| Crystal | Space group | Functional | Result |
|---|---|---|---|
| SrYCuSe3 | Cmcm | r²SCAN | hole mass (along a) 0.60 m_e; hole mass (along c) 0.92 m_e; hole mass (along b) 1.9 m_e |
| K4Pd(PO4)2 | C2/m | r²SCAN | hole mass (normal to the ab plane) 15 m_e; hole mass (along a) 47 m_e |
| TiPN3 | C2/c | r²SCAN | hole mass (at 20° from c) 0.73 m_e; hole mass (along b) 1.2 m_e; hole mass (at 20° from the normal to the bc plane) 1.9 m_e |
| CaEuBr4 | P2/m | r2SCAN+rVV10 | hole mass (along b) 9.1 m_e |
| KCrAlH6 | P-6m2 | r²SCAN | hole mass (in the ab plane) 0.39 m_e |
| C24H26CuO4 | P-1 | r2SCAN+rVV10 | hole mass (at 17° from the normal to the bc plane) 34 m_e |
| Ga3O3N | P1 | r²SCAN | hole mass (at 3° from c) 7.4 m_e |
| Ag6AtCl5 | C2/m | r²SCAN | hole mass (at 10° from [101]) 0.65 m_e; hole mass (at 10° from [10−1]) 0.86 m_e; hole mass (along b) 2.3 m_e |
| NaPb2AcS4 | I4/mmm | r2SCAN+rVV10 | hole mass (in the ab plane) 0.17 m_e; hole mass (along c) 0.22 m_e |
| InGeTe3 | P-31m | r2SCAN+rVV10 | hole mass (in the ab plane) 0.43 m_e; hole mass (along c) 0.79 m_e |
| Tl2H2S | C2/m | r2SCAN+rVV10 | hole mass (at 5° from c) 0.98 m_e; hole mass (at 5° from the normal to the bc plane) 3.7 m_e; hole mass (along b) 3.9 m_e |
| Na6Be2O5 | P4_2/mnm | r²SCAN | hole mass (in the ab plane) 2.7 m_e |
| KN5 | Pnma | r²SCAN | hole mass (along c) 4.9 m_e; hole mass (along b) 5.5 m_e; hole mass (along a) 9.4 m_e |
| ZnTa2O6 | P4_2/mnm | r²SCAN | hole mass (in the ab plane) 1.9 m_e; hole mass (along c) 2.7 m_e |
| LiBaGdS3 | Cmcm | r²SCAN | hole mass (along c) 1.0 m_e; hole mass (along b) 1.3 m_e; hole mass (along a) 1.5 m_e |
| K2PmYS4 | P2/m | r2SCAN+rVV10 | hole mass (along b) 0.65 m_e; hole mass (along a) 0.66 m_e; hole mass (normal to the ab plane) 3.5 m_e |
| Na3SbO(PO4)2 | P2_12_12_1 | r²SCAN | hole mass (along a) 43 m_e |
| C14H16Ag2F6N6O8S2 | C2/m | r2SCAN+rVV10 | hole mass (along b) 1.6 m_e; hole mass (at 22° from [101]) 2.4 m_e |
| Ca3SiN3F | C2/c | r²SCAN | hole mass (at 26° from a) 2.1 m_e; hole mass (at 9° from [101]) 6.7 m_e; hole mass (along b) 6.8 m_e |
| KFe(CO3)2 | R-3 | r2SCAN+U | hole mass (in the ab plane) 3.1 m_e |
| C4H5N3I2 | P-1 | r2SCAN+rVV10 | hole mass (at 10° from [10−1]) 1.9 m_e; hole mass (at 19° from b) 6.0 m_e; hole mass (at 13° from [1−11]) 19 m_e |
| C12H12IN3O | P-1 | r2SCAN+rVV10 | hole mass (along a) 1.4 m_e; hole mass (at 13° from b) 26 m_e |
| Ca4BiSbI2 | P2/m | r2SCAN+rVV10 | hole mass (along b) 0.62 m_e; hole mass (along c) 1.2 m_e; hole mass (normal to the bc plane) 2.0 m_e |
| RbCrP2Se5S2 | C2 | r2SCAN+rVV10 | hole mass (at 2° from [101]) 0.62 m_e; hole mass (at 19° from [10−1]) 11 m_e |
| C7H6CuMo2N4O7 | P-1 | r2SCAN+rVV10 | hole mass (along b) 17 m_e |
| CsAg2TiCl8 | P-1 | r2SCAN+rVV10 | hole mass (at 6° from [10−1]) 0.93 m_e; hole mass (at 7° from b) 3.3 m_e |
| Sr4CoRe2O12 | R-3m | r2SCAN+U | hole mass (in the ab plane) 4.2 m_e |
| Sn2VCl6 | P21/c | r2SCAN+U+rVV10 | hole mass (along a) 24 m_e; hole mass (along b) 34 m_e |
| Rb2SiOS2 | C2/m | r2SCAN+rVV10 | hole mass (at 11° from a) 5.1 m_e; hole mass (along b) 9.6 m_e; hole mass (at 11° from the normal to the ab plane) 11 m_e |
| MnSO4 | C2/c | r2SCAN+U | hole mass (at 13° from [10−1]) 3.4 m_e; hole mass (at 10° from [101]) 6.6 m_e |
| Rb2W3O9(TeO3) | P31c | r²SCAN | hole mass (in the ab plane) 8.8 m_e; hole mass (along c) 7.0 m_e |
| Ba4SnTe5 | I4 | r2SCAN+rVV10 | hole mass (in the ab plane) 2.9 m_e; hole mass (along c) 0.98 m_e |